[GGA-PBE] TiTaSi₂ [P-6m2], neutral Ta vacancy defect (Vac_Ta), 36-atom cell: density of states within about 0.4 eV of the Fermi level = 0.567 states/eV per atom
[r²SCAN] tetragonal zirconium dihydride, N-for-H substitution (N_H), 1 in 32: density of states within about 0.4 eV of the Fermi level = 0.278 states/eV per atom
[GGA-PBE] Cu₃ZnPd₂ [P-3m1]: density of states within about 0.4 eV of the Fermi level = 0.348 states/eV per atom
[r²SCAN] HfZrV₂S₈ [C2/m]: density of states within about 0.4 eV of the Fermi level = 0.401 states/eV per atom, spin polarisation near the Fermi level = 85.21 %, largest spin moment on one atom = 1.223 μB
[r²SCAN] Ge₂SiC [P3m1], neutral interstitial Si (Siᵢ), 36-atom cell: density of states within about 0.4 eV of the Fermi level = 0.175 states/eV per atom
[r2SCAN+rVV10] Co₂NiSi₆ [C2/m]: density of states within about 0.4 eV of the Fermi level = 0.235 states/eV per atom
[r²SCAN] GeSSe [P-3m1]: density of states within about 0.4 eV of the Fermi level = 0.148 states/eV per atom
[LDA] 1T-titanium diselenide [P-3m1]: density of states within about 0.4 eV of the Fermi level = 0.336 states/eV per atom
[GGA-PBEsol] YCu [Pm-3m], neutral Cu-on-Y antisite, 32-atom cell: density of states within about 0.4 eV of the Fermi level = 0.707 states/eV per atom
[GGA-PBE] Ta₆SnGe [Pm-3] (remark: doubtful): density of states within about 0.4 eV of the Fermi level = 0.882 states/eV per atom
[r²SCAN] Pd₅InP [P4/mmm], As-for-P substitution (As_P), 25% As: density of states within about 0.4 eV of the Fermi level = 0.207 states/eV per atom
[GGA-PBEsol] Ti₂SiGe [Pmmm], neutral Si vacancy defect (Vac_Si), 32-atom cell: density of states within about 0.4 eV of the Fermi level = 0.709 states/eV per atom
[GGA-PBE] Zr₂HfNbO₈ [I-42m] (remark: doubtful): density of states within about 0.4 eV of the Fermi level = 0.338 states/eV per atom
[GGA-PBEsol] rock salt titanium mononitride, neutral Ti vacancy defect (Vac_Ti), 32-atom cell (remark: doubtful: the k-mesh, or the interpolation on it, may be too coarse): density of states within about 0.4 eV of the Fermi level = 0.407 states/eV per atom
[LDA] stannous tungstate [I4₁md], neutral W vacancy defect (Vac_W), 24-atom cell: density of states within about 0.4 eV of the Fermi level = 0.205 states/eV per atom
[revPBE] zirconium carbosulfide MAX phase [P6₃/mmc]: density of states within about 0.4 eV of the Fermi level = 0.212 states/eV per atom
[GGA-PBE] Heusler LuCu₂In, Ag-for-In substitution (Ag_In), 1 in 8: density of states within about 0.4 eV of the Fermi level = 0.394 states/eV per atom
[GGA-PBEsol] TaSi₃C₂Ge₂ [Cm], Sb-for-Si substitution (Sb_Si) (site 1 of 3), 1 in 9: density of states within about 0.4 eV of the Fermi level = 0.209 states/eV per atom
[GGA-PBEsol] Sn₄SiGe₃ [P3m1], under +3% of biaxial strain in the (0001) plane (on the ordered crystal's own axes): density of states within about 0.4 eV of the Fermi level = 0.140 states/eV per atom
[GGA-PBE] InGaSb₂ [R3m], Te-for-Sb substitution (Te_Sb) (next to 4 In), 6.25% Te (remark: doubtful): density of states within about 0.4 eV of the Fermi level = 0.109 states/eV per atom
[vdW-DF2] VWS₂Se₂, Fe-for-W substitution (Fe_W) in a sheet, 25% Fe (remark: doubtful): density of states within about 0.4 eV of the Fermi level = 0.317 states/eV per atom
[optB88-vdW] TaMoSSe₃ [P3m1] (remark: doubtful): density of states within about 0.4 eV of the Fermi level = 0.359 states/eV per atom
[GGA-PBEsol] lanthanum dodecaboride [Fm-3m]: density of states within about 0.4 eV of the Fermi level = 0.083 states/eV per atom
[r²SCAN] WMoSi₄ [Cmmm]: density of states within about 0.4 eV of the Fermi level = 0.098 states/eV per atom
[PBE+D4] dyscrasite (Ag₃Sb) [Pmm2], Zn-for-Ag substitution (Zn_Ag) (site 2 of 3), under -0.5% of biaxial strain in the (001) plane, 16.7% Zn: density of states within about 0.4 eV of the Fermi level = 0.278 states/eV per atom
[LDA] TiV2H4 [I41/a]: density of states within about 0.4 eV of the Fermi level = 0.549 states/eV per atom
[r²SCAN] diniobium nitride [P-3m1], W-for-Nb substitution (W_Nb), 1 in 18: density of states within about 0.4 eV of the Fermi level = 0.467 states/eV per atom
[GGA-PBE] Ga₃PAsSb [P3m1], Be-for-Ga substitution (Be_Ga) (next to 1 As and 3 Sb), 1 in 12: density of states within about 0.4 eV of the Fermi level = 0.088 states/eV per atom
[GGA-PBE] IrPtSi2 [P21/m], neutral Ir vacancy, 32-atom cell: density of states within about 0.4 eV of the Fermi level = 0.188 states/eV per atom
[GGA-PBE] SrPd2As2 [P2/m], Zn substituting for Pd, 1 in 12: density of states within about 0.4 eV of the Fermi level = 0.363 states/eV per atom
[GGA-PBE] BeCo₂Si [Fm-3m], neutral antisite Co on the Be sublattice (Co_Be), 32-atom cell: density of states within about 0.4 eV of the Fermi level = 0.585 states/eV per atom, spin polarisation near the Fermi level = -11.41 %, net spin moment of the cell = 2.024 μB, largest spin moment on one atom = 0.997 μB
[r²SCAN] ZrTa6C7 [R-3m], Mo substituting for Ta (site 1 of 3), 16.7% Mo: density of states within about 0.4 eV of the Fermi level = 0.313 states/eV per atom